DFT results

formula	symmetry	functional	refractive index at 589 nm (at 12° from a)	refractive index at 589 nm (along b)	refractive index at 589 nm (at 42° from c)
ClMoO4Sc	C2/m, monoclinic	r2SCAN shifted to the HSE06 gap	1.93	1.94	1.95